Pt(CH3)2(CO)2···CH3 pre-reaction complex for gas-phase abstraction leading to Pt(CH2)(CH3)(CO)2 + CH4, 2S+1 = 2 / PW6B95-D3(BJ)//ωB97X-D3(BJ) (remark: not checked against measurements) / ΔH(298 K) relative to separated reactants -17.9 kJ/mol
reactant complex of the gas-phase abstraction Ir(acac)(CO)2 + F → Ir(CH3C(O)CHC(CH2)O)(CO)2 + HF, doublet; acac: acetylacetonate / PBE0-D3(BJ)//ωB97X-D3(BJ) (remark: not checked against measurements) / ΔH(298 K) relative to separated reactants -198.3 kJ/mol
initial complex of TaH2(CH3O)3 with BH3 on the gas-phase ligand-exchange pathway to TaH3(CH3O)2 + BH2OCH3, multiplicity = 1 / r²SCAN-D4//ωB97X-D3(BJ) (remark: not checked against measurements) / ΔH(298 K) relative to separated reactants -186.4 kJ/mol
reactant complex of the gas-phase protolysis WHCp2Cl + HCl → WCp2Cl2 + H2, multiplicity = 1 / PBE0-D3(BJ)//ωB97X-D3(BJ) (remark: not checked against measurements) / ΔH(298 K) relative to separated reactants -37.3 kJ/mol